First-principles data

| Formula | Functional | Remark | Em of the substitutional In–Ir vacancy pair [eV] |
|---|---|---|---|
| indium diffusing through bulk iridium | RPBE | the same calculation in r2SCAN missed its lab check | 2.46 |